1. manganostibite (AsMn7O12Sb): r²SCAN+U average Bader volume per Mn atom 10.7 Å³, average Bader volume per Sb atom 8.9 Å³, average Bader volume per As atom 7.9 Å³, average Bader volume per O atom 13.7 Å³
2. C15H13BrN2 (#2): r²SCAN+rVV10 average Bader volume per C atom 10.0 Å³, average Bader volume per H atom 6.5 Å³, average Bader volume per N atom 13.7 Å³, average Bader volume per Br atom 37.7 Å³
3. S3Sr2Y (#164): r²SCAN average Bader volume per Sr atom 18.5 Å³, average Bader volume per Y atom 16.0 Å³, average Bader volume per S atom 32.1 Å³
4. winstanleyite (titanium tellurite): r²SCAN average Bader volume per Ti atom 6.8 Å³, average Bader volume per Te atom 17.2 Å³, average Bader volume per O atom 13.8 Å³
5. CoIrZnGa (F-43m): r²SCAN average Bader volume per Co atom 11.5 Å³, average Bader volume per Ir atom 19.3 Å³, average Bader volume per Zn atom 10.2 Å³, average Bader volume per Ga atom 10.9 Å³
6. RuSc4Zr (#123): r²SCAN average Bader volume per Sc atom 15.9 Å³, average Bader volume per Zr atom 37.8 Å³, average Bader volume per Ru atom 31.3 Å³
7. AgAuCaLa (#216): r²SCAN average Bader volume per Ca atom 14.6 Å³, average Bader volume per La atom 23.6 Å³, average Bader volume per Ag atom 30.1 Å³, average Bader volume per Au atom 34.3 Å³
8. SiSrZn (#194): r²SCAN average Bader volume per Sr atom 19.8 Å³, average Bader volume per Zn atom 20.8 Å³, average Bader volume per Si atom 30.9 Å³